| formula | symmetry | system | method | remark | result | experiment |
|---|---|---|---|---|---|---|
| Na2Pd(SeO4)2 | P-1 | - | r2SCAN shifted to the HSE06 gap | - | photon energy hν at the 10 per micron onset of direct absorption 5.47 eV | - |
| Zr3Ir2AuZn3 | P-62m | - | r2SCAN | - | magnitude of e²qQ/h at the Ir site 671 MHz; highest zero-field quadrupole resonance frequency of the Ir nuclei 336 MHz; electric field gradient V_zz at Au 24.0 ×10²¹ V/m²; Au-site field-gradient asymmetry parameter 0.00; magnitude of e²qQ/h at the Au site 317 MHz; highest zero-field quadrupole resonance frequency of the Au nuclei 159 MHz | - |
| Pa3̄ PtP₂(100) on an I4mm Pb₂ZrTiO₆(110) [perovskite (100)] substrate | - | - | r2SCAN+rVV10 with HSE06 band edges | this method missed its lab check | conduction band discontinuity ΔE_c (positive if higher in the film) 0.58 eV | - |
| SrBiS₂F | P4/nmm, #129 | - | HSE06 with spin–orbit coupling | - | intrinsic a-axis conductivity per unit relaxation time (σ_a/τ) at room temperature 2.1e-05 ×10¹⁸ per Ω m s | - |
| CuPdS₄ | P1̄, #2 | - | r2SCAN+rVV10 | - | energy above the convex hull 70 meV per atom; cohesive energy of the solid 3.69 eV atom⁻¹; D(E_F) 0.34 per eV per atom; unenhanced Sommerfeld coefficient γ 4.74 mJ/(mol K²); calculated density 4.31 g/cm3 | - |
| Zr₅₀Nb₂₉Ta₂₁ amorphous alloy | - | - | r2SCAN | a learned potential made the glass | Young's modulus E 63.412 GPa | - |
| CaMgIr4 | F-43m | - | r2SCAN | - | electric field gradient V_zz at Ir -18.0 ×10²¹ V/m²; Ir-site field-gradient asymmetry parameter 0.00; magnitude of e²qQ/h at the Ir site 355 MHz; highest zero-field quadrupole resonance frequency of the Ir nuclei 177 MHz | - |
| Ca₃Au₂Sb₂ | C2/m, #12 | - | r2SCAN+rVV10 | - | electric field gradient V_zz at Au 31.3 ×10²¹ V/m²; Au-site field-gradient asymmetry parameter 0.32; magnitude of e²qQ/h at the Au site 414 MHz; highest zero-field quadrupole resonance frequency of the Au nuclei 211 MHz | - |
| ScHf₅Fe₄ | P4/mmm, #123 | - | r2SCAN with spin–orbit coupling | - | scandium orbital moment m_orb for S ∥ c 0.011 Bohr magnetons; orbital contribution to the Sc magnetic moment with spins oriented along the a axis -0.051 Bohr magnetons | - |
| Sr₆TaO₈ | Fm3̄m, #225 | - | r2SCAN | - | closest Ta–O contact distance 2.01 Å; closest Sr–O contact distance 2.55 Å | - |
| strontium lutetium oxide | Cmcm, #63 | hole transport | HSE06 with spin–orbit coupling | - | Seebeck coefficient at 900 K and a carrier concentration of 1e+18 cm⁻³ 802 μV/K; Seebeck coefficient at 900 K and a carrier concentration of 1e+19 cm⁻³ 604 μV/K; Seebeck coefficient at 900 K and a carrier concentration of 1e+20 cm⁻³ 406 μV/K; Seebeck coefficient at 900 K and a carrier concentration of 1e+21 cm⁻³ 216 μV/K | - |
| AgBiMo₂O₈ | I4̄, #82 | - | r2SCAN | - | one-dimensional r.m.s. amplitude of vibration of silver atoms at 298 K 0.111 Å; one-dimensional r.m.s. amplitude of vibration of bismuth atoms at 298 K 0.100 Å; one-dimensional r.m.s. amplitude of vibration of molybdenum atoms at 298 K 0.085 Å; one-dimensional r.m.s. amplitude of vibration of oxygen atoms at 298 K 0.111 Å | - |
| NaCu₄F₈ | C2/m, #12 | - | HSE06 | - | largest magnitude of the magnetisation integrated over one Cu-centred atomic sphere 0.68 Bohr magnetons | - |
| Zn₂Sn₂Sb₃P | C2, #5 | - | r2SCAN+rVV10 | - | √⟨u_a²⟩ of Zn at 298 K 0.120 Å; r.m.s. amplitude of vibration of zinc parallel to the b axis at 298 K 0.119 Å; rms displacement of Zn along c at 298 K 0.120 Å; √⟨u_a²⟩ of Sn at 298 K 0.102 Å; r.m.s. amplitude of vibration of tin parallel to the b axis at 298 K 0.105 Å; rms displacement of Sn along c at 298 K 0.106 Å | - |
| Sc3PtAuIn3 | P-6 | - | r2SCAN | - | electric field gradient V_zz at Pt 21.0 ×10²¹ V/m²; Pt-site field-gradient asymmetry parameter 0.00 | - |
| Ta₂Ir₂GaSb | I4̄2d, #122 | - | r2SCAN | - | magnitude of e²qQ/h at the Ir site 226 MHz; highest zero-field quadrupole resonance frequency of the Ir nuclei 127 MHz | - |
| Mg₃Ir₂CuIn₃ | P6̄2m, #189 | 193Ir Mössbauer effect | r2SCAN | - | Ir quadrupole splitting 0.12 mm/s; electric field gradient V_zz at Ir 0.78 ×10²¹ V/m²; Ir-site field-gradient asymmetry parameter 0.00 | - |
| Y₂PtGa₁₀ | I4/mmm, #139 | - | r2SCAN | - | electric field gradient V_zz at Pt 8.18 ×10²¹ V/m²; Pt-site field-gradient asymmetry parameter 0.00 | - |
| CoPdIrO6 | P-31c | 193Ir Mössbauer spectrum | r2SCAN | - | Ir quadrupole splitting 1.62 mm/s; electric field gradient V_zz at Ir 10.5 ×10²¹ V/m²; Ir-site field-gradient asymmetry parameter 0.00 | - |
| FrCuBr₃ | I4/mmm, #139 | - | r2SCAN+rVV10 shifted to the HSE06 gap | - | α_dir(589 nm) 22 per μm | - |
| Ba₃ScTe₅ | P6₃/mcm, #193 | electron transport | HSE06 with spin–orbit coupling | - | Seebeck coefficient at room temperature and a carrier concentration of 1e+18 cm⁻³ 1 μV/K; Seebeck coefficient at room temperature and a carrier concentration of 1e+19 cm⁻³ 1 μV/K; Seebeck coefficient at room temperature and a carrier concentration of 1e+20 cm⁻³ 1 μV/K; Seebeck coefficient at room temperature and a carrier concentration of 1e+21 cm⁻³ 5 μV/K | - |
| double perovskite Ba₂TmNbO₆ | - | lanthanum at the barium position (La(Ba)), defect formation energy minimized over growth conditions | r2SCAN with HSE06 band edges | further charges may be stable | midgap formation energy -0.98 eV | - |
| NaFe(SeO₄)₂ | C2/m, #12 | - | r2SCAN with spin–orbit coupling | - | magnetocrystalline anisotropy constant 0.10 MJ/m³; anisotropy energy E_ani 0.10 meV per magnetic atom | - |
| Zr4CuAu | P4/mmm | - | r2SCAN | - | magnitude of e²qQ/h at the Au site 244 MHz; highest zero-field quadrupole resonance frequency of the Au nuclei 122 MHz | - |
| LaAuGa | P-6m2 | - | r2SCAN | - | electric field gradient V_zz at Au 53.3 ×10²¹ V/m²; Au-site field-gradient asymmetry parameter 0.00; magnitude of e²qQ/h at the Au site 705 MHz; highest zero-field quadrupole resonance frequency of the Au nuclei 353 MHz | - |
| Mg₈Ir₂Bi | Cm, #8 | 193Ir Mössbauer effect | r2SCAN | - | Ir quadrupole splitting 1.03 mm/s; electric field gradient V_zz at Ir 5.92 ×10²¹ V/m²; Ir-site field-gradient asymmetry parameter 0.90 | - |
| Y₄Ir | I4/m, #87 | - | r2SCAN | - | electric field gradient V_zz at Ir 5.69 ×10²¹ V/m²; Ir-site field-gradient asymmetry parameter 0.00; magnitude of e²qQ/h at the Ir site 112 MHz; highest zero-field quadrupole resonance frequency of the Ir nuclei 56.1 MHz | - |
| LaSc₂Fe | P4/mmm, #123 | - | r2SCAN with spin–orbit coupling | - | lanthanum orbital moment m_orb for S ∥ c 0.001 Bohr magnetons; iron orbital moment m_orb for S ∥ c 0.055 Bohr magnetons; orbital contribution to the La magnetic moment with spins oriented along the a axis -0.005 Bohr magnetons; orbital contribution to the Fe magnetic moment with spins oriented along the a axis 0.055 Bohr magnetons | - |
| Co₂Ni₃ | R3̄m, #166 | - | r2SCAN with spin–orbit coupling | - | magnetocrystalline anisotropy constant 1.02 MJ/m³; anisotropy energy E_ani 0.067 meV per magnetic atom; magnetocrystalline anisotropy field μ₀H_A 2.0 T; κ (magnetic hardness) 0.89; upper limit of the energy product 321 kJ/m³ | Co0.4Ni0.6 (alloy, Fm-3m): magnetic anisotropy constant -0.0074 MJ/m³ (293 K, K1; composition in %) |
| Hf₂IrAu | P4/mmm, #123 | - | r2SCAN | - | magnitude of e²qQ/h at the Ir site 157 MHz; highest zero-field quadrupole resonance frequency of the Ir nuclei 78.5 MHz; electric field gradient V_zz at Au 3.60 ×10²¹ V/m²; Au-site field-gradient asymmetry parameter 0.00; magnitude of e²qQ/h at the Au site 47.6 MHz; highest zero-field quadrupole resonance frequency of the Au nuclei 23.8 MHz | - |
| InAlAs₂(110)–TiAl interface | - | - | r2SCAN with HSE06 band edges | this method failed a lab check: a barrier's change between two contacts on one III–V crystal; this method failed a lab check: a barrier's change between two nitrides or other such compounds on Si or Ge | electron Schottky barrier 0.54 eV; hole Schottky barrier 0.82 eV | - |
| HfZr₂Pt₂ | P4/mbm, #127 | - | r2SCAN | - | electric field gradient V_zz at Hf 16.6 ×10²¹ V/m²; magnitude of e²qQ/h at the Hf site 1353 MHz; highest zero-field quadrupole resonance frequency of the Hf nuclei 290 MHz | - |